First-principles data

Formula & Case & Theory & Remark & ΔE$_{rxn}$ per atom removed (overall reaction) [eV] \\
\hline
amorphous HfO$_{2}$ film surface carrying 6.7 fluorine atoms per nm² & reaction Hf* + 4 F* + 2 HNMe2(g) → Hf vacancy + HfF2(NMe2)2(g) + 2 HF(g) at a top Hf atom (originally bonded to 5 F and 1 O), periodic surface cell, 1.19 nm² in area & rev-vdW-DF2//r²SCAN+rVV10 & r2SCAN+rVV10 missed its lab check on which materials etch; one patch of a glass that a learned potential made; the surface is metastable, as it has a lower form & 5.57 \\